With r2SCAN+rVV10, we obtain for tricarbonyl(trimethylenemethane)ruthenium adsorbed on a full inhibitor layer of butyltrihydroxysilane (bound by Si(nBu)(OH)3 + H* → SiC4H11O2* + H2O; 2.8 per nm²), less one molecule per cell, on amorphous SiO<sub>2</sub> surface with an OH density of 4.1 nm⁻² (1.45 nm² cell) (remark: one patch of a glass that a learned potential made; the slab has a lower form) a closest approach of the molecule's O to any inhibitor H atom of 2.39 Å, a height of the precursor Ru atom above the topmost heavy atom of the undisturbed layer of -0.9 Å and a Q<sub>Bader</sub>(adsorbate) of 0.00 e.